Calculated properties

compound & space group & functional & YSb–YAs mixing energy (Fm-3m endmembers as reference) [meV atom⁻¹] \\
\hline
ordered YSb₀.₂₅As₀.₇₅ & Pm-3m, no. 221 & vdW-DF-C09 & 44.92 \\